Relaxed structures from a DFT study of the reaction O-H* + O-Pd(acac)* → (O)2Pd* + Hacac (later ligand exchange; following O-H* + Pd(acac)2 → O-Pd(acac)* + Hacac; the grafted Pd is bonded to one O and one OH of the surface) on amorphous SiO2 with 4.1 OH per nm²

They can include metastable forms, forms that only their symmetry keeps from distorting, and reference structures, such as a clean host or a free molecule. Many lattices were held, and may come from another functional. Learned potentials proposed many of the starting structures, and made any amorphous part.

A slab (10 H, 60 O, 1 Pd and 29 Si atoms), relaxed in r2SCAN+rVV10 with the first 34 atoms held:
100
Lattice="12.0481 0 0 -0.1842 12.0409 0 0 0 25" pbc="T T F"
H 6.495 8.504 6
H 1.397 2.37 6.221
H 5.891 4.253 6.189
H 11.44 11.547 6.235
O 0.269 11.591 6.618
O 0.771 2.226 6.933
O 8.161 3.645 7.092
H 10.633 4.226 7.212
Si 6.606 3.958 7.436
Si 6.571 8.685 7.449
Si 0.771 0.764 7.654
O 7.192 10.182 7.744
H 2.94 4.14 7.884
Si 9.444 3.98 8.027
O 5.941 2.668 8.148
O 7.549 7.546 8.092
O 5.076 8.57 8.086
O 2.237 0.405 8.21
O 6.488 5.182 8.481
O 9.145 0.083 8.704
O 11.695 0.874 8.784
O 9.067 5.368 8.81
O 3.884 10.753 8.875
O 9.703 2.679 8.951
Si 7.654 6.183 8.968
Si 7.948 10.878 9.001
Si 3.326 0.06 9.347
Si 10.2 1.178 9.301
Si 4.285 9.267 9.312
O 8.806 9.659 9.647
O 2.968 8.441 9.835
O 6.863 11.426 10.101
O 5.329 9.28 10.562
O 2.308 11.819 10.685
Si 3.007 4.29 9.331
O 2.997 5.887 9.46
O 4.474 1.163 9.659
Si 5.367 2.516 9.674
O 4.381 3.748 9.989
O 1.798 3.583 10.152
O 7.293 6.458 10.519
Si 2.847 7.018 10.572
O 6.522 2.619 10.826
O 10.336 1.095 10.904
Si 9.209 9.485 11.212
O 1.41 6.794 11.291
O 10.692 10.009 11.495
O 11.724 3.269 11.567
O 4.142 7.019 11.567
Si 1.296 3.308 11.673
O 9.002 7.971 11.713
Si 7.098 11.477 11.706
O 9.027 3.166 11.805
Si 10.444 2.354 11.932
Si 7.649 7.111 11.939
Si 4.95 8.402 11.908
Si 7.591 2.424 12.042
Si 2.017 0.283 12.146
O 7.936 0.848 12.075
O 8.184 10.359 12.102
O 1.958 1.916 12.218
O 0.34 11.79 12.388
O 6.389 7.979 12.527
O 1.712 4.572 12.635
O 5.85 11.251 12.705
Si 1.19 6.118 12.758
O 3.936 9.239 12.837
Si 11.42 10.587 12.821
O 7.948 6.008 13.073
O 2.782 11.626 13.268
O 10.718 1.81 13.416
O 11.734 6.131 13.369
O 0.218 9.32 13.364
O 7.097 2.748 13.554
O 1.972 7.18 13.727
O 10.34 11.23 13.872
Si 3.365 10.271 13.954
Si 1.163 8.461 14.369
H 8.004 10.278 14.39
Si 5.968 11.207 14.36
Si 10.286 0.7 14.5
Si 8.459 6.096 14.6
O 9.733 7.07 14.738
O 7.156 10.222 14.846
O 6.212 0.67 14.895
O 8.744 0.982 14.882
Si 7.339 1.824 14.908
Si 11.269 6.551 14.899
O 2.272 9.508 14.883
O 4.586 10.613 14.933
O 8.756 4.658 15.263
H 6.518 7.19 15.26
O 0.153 7.778 15.438
O 7.218 6.622 15.607
O 11.259 0.892 15.777
O 11.402 5.326 15.932
H 10.642 4.724 15.956
Pd 6.989 4.538 16.106
O 7.106 2.649 16.269
H 10.949 0.629 16.645

A slab (10 H, 60 O, 1 Pd and 29 Si atoms), relaxed in r2SCAN+rVV10 with the first 34 atoms held:
100
Lattice="12.0481 0 0 -0.1842 12.0409 0 0 0 25" pbc="T T F"
H 6.495 8.504 6
H 1.397 2.37 6.221
H 5.891 4.253 6.189
H 11.44 11.547 6.235
O 0.269 11.591 6.618
O 0.771 2.226 6.933
O 8.161 3.645 7.092
H 10.633 4.226 7.212
Si 6.606 3.958 7.436
Si 6.571 8.685 7.449
Si 0.771 0.764 7.654
O 7.192 10.182 7.744
H 2.94 4.14 7.884
Si 9.444 3.98 8.027
O 5.941 2.668 8.148
O 7.549 7.546 8.092
O 5.076 8.57 8.086
O 2.237 0.405 8.21
O 6.488 5.182 8.481
O 9.145 0.083 8.704
O 11.695 0.874 8.784
O 9.067 5.368 8.81
O 3.884 10.753 8.875
O 9.703 2.679 8.951
Si 7.654 6.183 8.968
Si 7.948 10.878 9.001
Si 3.326 0.06 9.347
Si 10.2 1.178 9.301
Si 4.285 9.267 9.312
O 8.806 9.659 9.647
O 2.968 8.441 9.835
O 6.863 11.426 10.101
O 5.329 9.28 10.562
O 2.308 11.819 10.685
Si 3.007 4.291 9.332
O 2.991 5.888 9.465
O 4.473 1.164 9.66
Si 5.366 2.517 9.675
O 4.381 3.75 9.988
O 1.799 3.584 10.155
O 7.294 6.459 10.515
Si 2.848 7.02 10.577
O 6.52 2.621 10.831
O 10.336 1.094 10.905
Si 9.214 9.485 11.209
O 1.412 6.799 11.301
O 10.697 10.011 11.488
O 11.723 3.27 11.563
O 4.144 7.02 11.569
Si 1.294 3.308 11.675
O 9.01 7.97 11.712
Si 7.102 11.476 11.706
O 9.026 3.166 11.81
Si 10.444 2.354 11.93
Si 7.652 7.113 11.934
Si 4.958 8.4 11.911
Si 7.589 2.423 12.046
Si 2.023 0.284 12.147
O 7.938 0.848 12.07
O 8.192 10.361 12.104
O 1.959 1.917 12.221
O 0.345 11.791 12.389
O 6.404 7.988 12.512
O 1.7 4.573 12.642
O 5.862 11.249 12.716
Si 1.185 6.119 12.765
O 3.941 9.24 12.837
Si 11.429 10.584 12.813
O 7.967 5.99 13.045
O 0.228 9.315 13.35
O 2.79 11.628 13.269
O 10.727 1.81 13.414
O 11.724 6.141 13.377
O 7.098 2.737 13.561
O 1.966 7.175 13.742
O 10.352 11.219 13.873
Si 3.374 10.271 13.954
H 7.995 10.258 14.341
Si 1.166 8.466 14.368
Si 5.977 11.204 14.37
Si 10.3 0.693 14.492
Si 8.47 6.069 14.567
O 9.718 7.075 14.756
O 6.223 0.664 14.917
O 8.756 0.965 14.868
Si 7.356 1.813 14.912
Si 11.265 6.567 14.905
O 2.273 9.515 14.883
O 7.178 10.23 14.856
O 4.592 10.613 14.939
O 8.789 4.616 15.193
O 0.14 7.802 15.439
O 7.178 6.578 15.524
O 11.277 0.903 15.764
H 10.677 4.712 15.934
O 11.406 5.352 15.949
Pd 7.077 4.528 16.149
H 7.276 7.354 16.089
O 7.154 2.636 16.28
H 11.067 0.469 16.592

A slab (10 H, 60 O, 1 Pd and 29 Si atoms), relaxed in r2SCAN+rVV10 with the first 34 atoms held:
100
Lattice="12.0481 0 0 -0.1842 12.0409 0 0 0 25" pbc="T T F"
H 6.495 8.504 6
H 1.397 2.37 6.221
H 5.891 4.253 6.189
H 11.44 11.547 6.236
O 0.269 11.59 6.618
O 0.771 2.226 6.933
O 8.161 3.645 7.092
H 10.634 4.226 7.212
Si 6.606 3.958 7.436
Si 6.571 8.685 7.449
Si 0.771 0.764 7.654
O 7.192 10.182 7.744
H 2.94 4.14 7.884
Si 9.444 3.98 8.027
O 5.941 2.668 8.148
O 7.549 7.546 8.092
O 5.076 8.57 8.086
O 2.237 0.405 8.21
O 6.488 5.182 8.481
O 9.145 0.083 8.704
O 11.695 0.874 8.784
O 9.067 5.368 8.81
O 3.884 10.753 8.875
O 9.703 2.679 8.951
Si 7.654 6.183 8.968
Si 7.948 10.878 9
Si 3.326 0.06 9.346
Si 10.2 1.178 9.301
Si 4.285 9.267 9.312
O 8.806 9.659 9.647
O 2.968 8.441 9.835
O 6.863 11.426 10.101
O 5.329 9.28 10.562
O 2.308 11.819 10.685
Si 3.007 4.301 9.332
O 3.005 5.897 9.459
O 4.471 1.164 9.657
Si 5.351 2.517 9.651
O 4.38 3.751 9.991
O 1.803 3.601 10.16
O 7.345 6.365 10.566
Si 2.833 7.022 10.576
O 6.558 2.63 10.738
O 10.346 1.092 10.902
Si 9.209 9.482 11.216
O 1.393 6.79 11.283
O 10.698 9.982 11.512
O 11.734 3.277 11.558
O 4.121 7.03 11.58
Si 1.303 3.324 11.682
O 9.004 7.956 11.693
Si 7.101 11.471 11.716
O 9.06 3.178 11.772
Si 10.475 2.345 11.931
Si 7.632 2.417 11.916
Si 4.94 8.407 11.905
O 7.957 0.856 12.032
Si 7.657 7.108 11.962
Si 2.016 0.29 12.143
O 8.168 10.34 12.095
O 1.959 1.926 12.216
O 0.346 11.78 12.366
O 6.386 7.978 12.473
O 1.692 4.589 12.651
O 5.859 11.341 12.74
Si 1.185 6.144 12.77
O 3.976 9.275 12.85
Si 11.444 10.569 12.828
O 7.987 6.22 13.318
O 2.789 11.651 13.265
O 10.733 1.804 13.413
O 7.055 2.79 13.407
O 11.736 6.194 13.397
O 0.27 9.322 13.376
O 2.016 7.198 13.701
O 10.382 11.221 13.873
Si 3.399 10.312 13.958
Si 1.231 8.474 14.381
Si 5.965 11.375 14.404
Si 10.279 0.667 14.485
Pd 7.6 4.458 14.516
O 9.842 7.563 14.656
O 8.731 1.033 14.771
Si 7.368 1.884 14.848
Si 8.37 6.946 14.816
O 6.135 0.866 14.907
Si 11.221 6.714 14.878
O 2.333 9.524 14.893
O 4.602 10.705 14.94
H 7.372 9.718 14.98
O 7.288 10.692 14.964
O 7.317 8.13 15.173
O 0.265 7.773 15.473
O 11.172 0.746 15.825
H 6.596 7.869 15.755
O 7.369 3.086 15.889
O 11.009 5.464 15.865
O 8.253 5.745 15.854
H 10.085 5.308 16.138
H 11.075 1.51 16.397

A slab (10 H, 60 O, 1 Pd and 29 Si atoms), relaxed in r2SCAN+rVV10 with the first 34 atoms held:
100
Lattice="12.0481 0 0 -0.1842 12.0409 0 0 0 25" pbc="T T F"
H 6.495 8.504 6
H 1.397 2.37 6.221
H 5.891 4.253 6.189
H 11.44 11.547 6.235
O 0.269 11.591 6.618
O 0.771 2.226 6.933
O 8.161 3.645 7.092
H 10.633 4.226 7.212
Si 6.606 3.958 7.436
Si 6.571 8.685 7.449
Si 0.771 0.764 7.654
O 7.192 10.182 7.744
H 2.94 4.14 7.884
Si 9.444 3.98 8.027
O 5.941 2.668 8.148
O 7.549 7.546 8.092
O 5.076 8.57 8.086
O 2.237 0.405 8.21
O 6.488 5.182 8.481
O 9.145 0.083 8.704
O 11.695 0.874 8.784
O 9.067 5.368 8.81
O 3.884 10.753 8.875
O 9.703 2.679 8.951
Si 7.654 6.183 8.968
Si 7.948 10.878 9.001
Si 3.326 0.06 9.347
Si 10.2 1.178 9.301
Si 4.285 9.267 9.312
O 8.806 9.659 9.647
O 2.968 8.441 9.835
O 6.863 11.426 10.101
O 5.329 9.28 10.562
O 2.308 11.819 10.685
Si 3.016 4.303 9.331
O 3.026 5.898 9.471
O 4.472 1.161 9.659
Si 5.36 2.514 9.66
O 4.382 3.744 9.993
O 1.803 3.612 10.157
O 7.311 6.454 10.52
Si 2.855 7.026 10.584
O 6.541 2.617 10.777
O 10.352 1.101 10.902
Si 9.179 9.471 11.219
O 1.413 6.8 11.29
O 10.657 10.024 11.477
O 11.731 3.29 11.551
O 4.132 7.041 11.598
Si 1.298 3.33 11.674
O 9.008 7.961 11.744
Si 7.094 11.499 11.707
O 9.046 3.179 11.768
Si 10.461 2.368 11.919
Si 4.981 8.402 11.926
O 7.98 0.861 12.033
Si 7.616 2.433 11.972
Si 7.674 7.058 11.969
Si 1.998 0.303 12.128
O 8.137 10.339 12.113
O 1.964 1.937 12.214
O 0.304 11.842 12.327
O 6.417 7.949 12.522
O 1.689 4.589 12.655
O 5.845 11.379 12.729
Si 1.159 6.136 12.756
Si 11.428 10.609 12.768
O 4.011 9.271 12.883
O 7.997 5.899 13.032
O 11.686 6.179 13.326
O 0.291 9.374 13.269
O 2.73 11.625 13.258
O 10.751 1.818 13.4
O 7.071 2.768 13.464
O 1.932 7.185 13.747
O 10.368 11.219 13.86
Si 3.363 10.299 13.961
H 7.823 10.16 14.233
Si 1.142 8.499 14.339
Si 5.932 11.337 14.387
Si 10.309 0.691 14.459
Si 8.553 5.703 14.545
O 9.338 4.28 14.703
O 8.756 1.005 14.795
Si 7.391 1.883 14.811
O 9.665 6.86 14.842
Si 11.26 6.563 14.883
O 2.272 9.516 14.883
O 7.139 10.388 14.873
O 4.534 10.772 14.949
O 6.202 0.804 14.966
H 8.945 3.73 15.407
O 0.036 7.896 15.361
O 7.345 5.824 15.633
O 11.232 0.894 15.774
H 11.253 4.557 15.757
O 11.706 5.395 15.908
O 7.471 2.884 16.094
Pd 6.253 4.374 16.166
H 11.337 0.151 16.372
